{"compound": "MgCd2HgS4", "space_group": "Pm", "system": "under uniaxial strain of -1.2% in the [001] direction", "method": "DD-RSH-CAM", "calculated Eg (direct) [eV]": 2.697}
{"compound": "Cs2AgCl7", "space_group": "I4/mmm", "system": "under uniaxial strain of +2.4% in the [001] direction", "method": "DD-RSH-CAM", "calculated Eg (direct) [eV]": 2.601}
{"compound": "HgCaC4N4S4", "space_group": "I-4", "method": "hybrid DFT (HSE06)", "calculated Eg (direct) [eV]": 3.504, "directionally averaged hole effective mass (harmonic mean) [mₑ]": 3.163}
{"compound": "Al6BAs7", "space_group": "R3m", "method": "revPBE0", "calculated Eg (direct) [eV]": 1.701}
{"compound": "Ga4PSb3", "space_group": "Cm", "method": "MGGAC", "calculated Eg (direct) [eV]": 0.492}
{"compound": "CuHg2InSe4", "space_group": "Cm", "method": "HISS", "calculated Eg (direct) [eV]": 0.680, "directionally averaged hole effective mass (harmonic mean) [mₑ]": 0.212}
{"compound": "CsK2Cl3", "space_group": "P-3m1", "method": "DFT-PBEsol", "calculated Eg (direct) [eV]": 4.931}
{"compound": "ordered In0.75Al0.25As", "space_group": "P3m1", "method": "SCAN+rVV10", "calculated Eg (direct) [eV]": 0.395}